Simulation summary

formula; space group; method; IP of the freestanding monolayer [eV]; vacuum level offset ΔE_vac between the two sides of an isolated layer [eV]; computed ΔE_g (free-standing 1L − bulk) [eV]; isolated-layer net areal moment density m/A [μB per nm²]; exfoliation energy [meV Å⁻²]
1T-IrTe2; -; r2SCAN+rVV10; 5.13; 0.00; 0.00; 0; 47.4
trigonal Y3H4Cl2; P-3m1; r2SCAN+rVV10; 4.11; 0.00; 0.00; 0; 14.1